Computed values

Task: estimate the r²SCAN result for Mo5Nb3 [Im-3m].
Answer: theoretical density 9.60 g/cm3, ΔE vs. competing phases 10 meV per atom, cohesive energy Ec 6.02 eV atom⁻¹ and total density of states (TDOS) at EF 0.49 per eV per atom

Task: estimate the r²SCAN+rVV10 result for the Pd(001)/monoclinic tungsten trioxide-type WO3(001) interface.
Answer: interfacial spacing d 1.65 angstrom

Task: estimate the r²SCAN+rVV10 result for K2Te(111) (Fm-3m) covered by LiNbO2(0001) (P63/mmc).
Answer: work of separation 0.906 J m-2, shortest nearest-neighbor distance across the interface 2.66 angstrom and dipole potential step across the interface 0.0961 eV

Q: What does HSE06+SOC give for GaN/Al0.3125Ga0.6875N on GaN(0001) (remark: this method failed a lab check: barrier for holes)?
A: The valence-band edge of GaN above that of Al0.3125Ga0.6875N is 0.241 eV.

Task: estimate the r²SCAN+rVV10 result for the Mo(110)/Sn-terminated 211 MAX-type Ti2SnC(0001) interface.
Answer: work of separation 3.48 J m-2, interfacial work of adhesion (bounded above by 2γ of the metal) 3.48 J m-2, Young–Dupré contact angle 88.1 degrees and interfacial spacing d 2.38 angstrom

Task: estimate the r²SCAN+rVV10 result for Cr2AlC(0001) (P63/mmc) covered by Nb2Se3(10-1) (P21/m).
Answer: work of separation 2.30 J m-2, shortest nearest-neighbor distance across the interface 2.34 angstrom and work function of Nb2Se3 minus that of Cr2AlC 0.0920 eV

Task: estimate the r²SCAN result for Hf3NiC [Cmcm].
Answer: minimum coincidence cell area A_min on 4H-SiC(0001) for a misfit of at most 2% 205 Å² and epitaxial strain on 4H-SiC(0001) at the optimal simple lattice match 10.1 %

Q: What does r²SCAN+rVV10 give for LiF(100) (Fm-3m) covered by CuTe(001) (Pmmn) (remark: this method failed a lab check: work of separation)?
A: The work of separation is 0.243 J m-2.

Task: estimate the r²SCAN+rVV10 result for Au(100) (Fm-3m) covered by Hf3Ge(100) (P42/n).
Answer: work of separation 3.84 J m-2, shortest nearest-neighbor distance across the interface 2.58 angstrom and work function of Hf3Ge minus that of Au -1.51 eV

Task: estimate the r²SCAN+rVV10 result for SnO2(100) (P42/mnm) covered by KTaO3(110) (Pm-3m).
Answer: work of separation 1.55 J m-2, shortest nearest-neighbor distance across the interface 1.98 angstrom and dipole potential step across the interface -1.21 eV

Q: What does r²SCAN+rVV10 with HSE06 band edges give for TaN(100) (Fm-3m)/WS2(0001) (P63/mmc) (remark: this method failed a lab check: a barrier's change between two metals on one substrate)?
A: The barrier height ΦBn is 0.380 eV and the barrier height ΦBp is 1.12 eV.

Q: What does r²SCAN+rVV10 give for Ca(001) on MoC(10−11) (tungsten carbide structure)?
A: The work of separation is 2.32 J m-2, the interfacial work of adhesion (bounded above by 2γ of the metal) is 1.10 J m-2, the Young–Dupré contact angle is 0 degrees and the interfacial spacing d is 2.22 angstrom.

Q: What does r²SCAN+rVV10 give for La2BiO2(101) (I4/mmm) covered by In(110) (I4/mmm), lattice match 4?
A: The work of separation is 0.875 J m-2, the shortest nearest-neighbor distance across the interface is 2.27 angstrom and the work function of In minus that of La2BiO2 is 0.934 eV.

Q: What does r²SCAN give for Fe4Si [I4/m]?
A: The largest atom-resolved magnetic moment is 2.62 μB, the magnetization is 2.013 T, the magnitude of the spin polarization at the Fermi level is 26 % and the energy of the lowest non-ferromagnetic order relative to the ferromagnetic state is 154 meV per magnetic atom.

Task: estimate the r²SCAN+rVV10 result for ZrRh3(110) (Pm-3m) covered by ScNi2(110) (Fd-3m).
Answer: work of separation 5.01 J m-2, shortest nearest-neighbor distance across the interface 2.41 angstrom and work function of ScNi2 minus that of ZrRh3 -0.212 eV

Q: What does r²SCAN+rVV10 give for OsP2(001) (Pnnm) covered by Au(111) (Fm-3m)?
A: The shortest nearest-neighbor distance across the interface is 2.41 angstrom and the dipole potential step across the interface is 0.0474 eV.

Task: estimate the r²SCAN+rVV10 result for ZrCoBi(110) (F-43m) covered by TaNi3(010) (Pmmn).
Answer: shortest nearest-neighbor distance across the interface 2.26 angstrom and dipole potential step across the interface 0.973 eV

Q: What does r²SCAN+rVV10 give for Nb(110) (Im-3m) covered by ZrB2(10-11) (P6/mmm)?
A: The work of separation is 4.61 J m-2, the shortest nearest-neighbor distance across the interface is 2.40 angstrom and the work function of ZrB2 minus that of Nb is -0.484 eV.

Q: What does r²SCAN+rVV10 give for WB(001) (I41/amd) covered by MoB(001) (I41/amd), lattice match 3?
A: The work of separation is 4.46 J m-2, the shortest nearest-neighbor distance across the interface is 1.71 angstrom and the work function of MoB minus that of WB is 0.0259 eV.

Task: estimate the r²SCAN+rVV10 result for YCuO2(10-10) (P63/mmc) covered by MoO3(100) (Pnma).
Answer: work of separation 0.893 J m-2, shortest nearest-neighbor distance across the interface 2.31 angstrom and dipole potential step across the interface 1.64 eV

Task: estimate the r²SCAN+rVV10 with HSE06 band edges result for Pt(111) (Fm-3m)/HfO2(011) (Pbca) (remark: this method failed a lab check: a barrier's change between two metals on one substrate).
Answer: barrier height ΦBn 3.36 eV and barrier height ΦBp 2.65 eV
As measured, Pt on HfO2 has a Schottky barrier for electrons of 3.3 eV (film, from band gap minus valence band offset, XPS) and a Schottky barrier for holes of 2.8 eV (film, 298 K, insulator valence band top to Pt Fermi level, XPS valence band spectra).

Q: What does r²SCAN+rVV10 with HSE06 band edges give for HfH2(101) (I4/mmm)/ScAl3N4(010) (Cm) [wurtzite (11-20)] (remark: this method failed a lab check: a barrier's change between two metals on one substrate)?
A: The barrier height ΦBn is 2.14 eV and the barrier height ΦBp is 2.90 eV.

Q: What does r²SCAN+rVV10 give for TaRu(110) (P4/mmm) covered by W(110) (Im-3m), lattice match 4?
A: The work of separation is 6.19 J m-2, the shortest nearest-neighbor distance across the interface is 2.59 angstrom and the work function of W minus that of TaRu is 0.163 eV.

Task: estimate the r²SCAN+rVV10 result for CsPbF3(110) (Pm-3m) covered by Sb2Se3(100) (Pnma).
Answer: work of separation 0.267 J m-2, shortest nearest-neighbor distance across the interface 2.33 angstrom and dipole potential step across the interface 0.146 eV

Task: estimate the HSE06 result for Ba3S7Sn2 [P21/c].
Answer: computed Eg 3.3 eV

Q: What does r²SCAN+rVV10 give for Ta(110)/monolayer PtSe2 (remark: the sheet didn't stay whole)?
A: The unrelaxed W_sep is 5.42 J m-2, the height of the monolayer above the substrate surface is 1.93 angstrom, the contact work function is 4.92 eV and the vacuum level change (sheet-covered minus bare surface) is 0.430 eV.

Q: What does r²SCAN+rVV10 with HSE06 band edges give for the BaSe3(101) (P-421m)/BaF2(111) (Fm-3m) heterojunction, lattice match 2?
A: The valence-band edge of BaSe3 above that of BaF2 is 4.14 eV and the conduction-band edge of BaSe3 above that of BaF2 is -2.84 eV.

Task: estimate the r²SCAN+rVV10 with HSE06 band edges result for VS2/monolayer SnS (remark: this method failed a lab check: a barrier's change between two contacts, against spectra).
Answer: barrier height ΦBn 1.79 eV and barrier height ΦBp 0.349 eV

Q: What does r²SCAN+rVV10 give for ScAlN2(010) (Pmc21) [wurtzite (10-10)] covered by Mo3Te4(10-11) (R-3)?
A: The shortest nearest-neighbor distance across the interface is 2.08 angstrom and the dipole potential step across the interface is 1.89 eV.

Q: What does r²SCAN+rVV10 give for Sr3Sn2O7(100) (Cmcm) covered by GeTe(11-20) (R3m)?
A: The work of separation is 0.775 J m-2, the shortest nearest-neighbor distance across the interface is 1.84 angstrom and the dipole potential step across the interface is 2.44 eV.

Task: estimate the r²SCAN+rVV10 result for BaZrO3(100) (Pm-3m) covered by ZnIn2Se4(100) (I-4).
Answer: work of separation 0.300 J m-2, shortest nearest-neighbor distance across the interface 3.00 angstrom and dipole potential step across the interface 0.994 eV

Q: What does r²SCAN+rVV10 give for C2/m TaAs2(100) on C2/c Ta2O5(110), fit 2?
A: The shortest nearest-neighbor distance across the interface is 2.00 angstrom and the dipole potential step across the interface is 0.373 eV.